Calculated properties

Task: estimate the r2SCAN+rVV10 result for ZrTi2Pt2NiGe3 in Cm.
Answer: cell volume per atom 17.2 A^3/atom

Q: What does HSE12s give for a neutral vacancy on the O sublattice (site 2 of 3) in AgRhP2O8 in C2/m (36-atom cell)?
A: The net μ_spin per cell is 2 μ_B and the highest spin moment of any atom is 0.624 μ_B.